Simulation summary

| Formula | System | Functional | Remark | Energy change on moving the solute from a substitutional site in bulk IrAl to the segregation site [eV] |
|---|---|---|---|---|
| Mg substituting for Al at the Σ5 (310)[001] symmetric tilt grain boundary in IrAl with the CsCl structure | substituting on the most open Al site, one solute atom per 0.85 nm² | r2SCAN | not checked against measurements | 0.04 |